Calculated properties

ZnTe in F-43m, Nb substituting for Zn, 1 in 16 by SCAN+rVV10 => net μ_spin per cell 2.999 Bohr magnetons, maximum atom-resolved spin moment 1.871 Bohr magnetons
ZrTaMo2S8 in Pmm2, W-on-Mo substitution (site 1 of 2), 1-in-4 replacement by r2SCAN+D3(BJ) => ΔE_sub 0.14 eV
Ba3Al2Sn2 in Immm, (100) surface, 11.4 Å film by GGA-PBEsol => surface formation energy 0.81 J/m2
NbAsO5 in P4/n, (100) facet, 13.2 Å slab by HSE06 => surface formation energy 1.08 J/m2
Hf4TiS4Se6 in P3m1, neutral Hf vacancy (site 4 of 4), 45-atom cell, from the pure elements by SevenNet-l3i5+D3(BJ) (machine-learned potential) => defect formation enthalpy ΔH_f 7.59 eV
TiCuAl4 in I4/mmm, neutral Cu vacancy, 24-atom cell by TASK => average DOS within approximately ±0.4 eV of the Fermi level 0.683 states/eV per atom
RhPt4Al5 in P4/m by r²SCAN => unit-cell parameter a 6.763 Å, lattice parameter c 3.108 Å, mass per unit volume 11.89 g/cm3, avg. NN distance r_NN 2.599 Å, shortest nearest-neighbor distance 2.590 Å
α-MgCl2 in R-3m, ultrathin sheet, 1-layer-thick film by PBEsol+D3 => E_form -1.97 eV per atom
Cs2CuMnI3Cl3 in Fmm2 by r²SCAN => magnetic moment 0.40 μB per atom
HfTa2Mn3 in P4/mmm, (110) facet, 6.5 Å slab by r²SCAN => work function Φ 4.58 eV
La5Ir2Sn in Fmmm, Pb substituting for Sn, 1 in 4 by PET-MAD-S 1.6 (machine-learned potential) => ΔE_sub 0.18 eV
Sc2Se3 in P21/m, (100) facet, 13.0 Å slab by HISS => conduction band minimum below the vacuum level 5.34 eV
TiGeTe4 in Cmc21 by rVV10 => E_form -0.33 eV per atom
NbRuSi in P-62m by HSE06 => calculated energy band gap 0.00 eV; vs experiment: NbRuSi (TiFeSi type, oI36, Ima2): band gap 0 eV (a metal, no gap)
ordered TaNbSe1.5S1.5 in Pm by HISS+SOC => V/N 19.0 Å³/atom
Sr2FeAlO6 in P4/mmm, Si-on-Al substitution, 1-in-4 replacement by r²SCAN => unit-cell parameter a 3.782 Å, lattice parameter c 7.553 Å, average distance from the impurity site to the 6 nearest atoms 1.818 Å, relative variation of the volume per atom -1.358 %